Computed values

Compound & Case & Theory & Remark & Isotropic component of the ¹⁷⁷Hf hyperfine tensor [MHz] & ¹⁷⁷Hf anisotropic hyperfine parameter b (A∥ = a + 2b) [MHz] \\
\hline
ferroelectric orthorhombic hafnia & W$_{\mathrm{Hf}}$, charge +1, spin 1/2, about C1 symmetry, nucleus: Hf with 7 O at 2.03 to 2.26 Å, 3.47 Å from the atom with the most spin & hybrid DFT (HSE06) & hardly checked against measurements for such a metal; the electron may be partly the host's own; the isotropic part lacks core polarization & 12.4 & 0.34 \\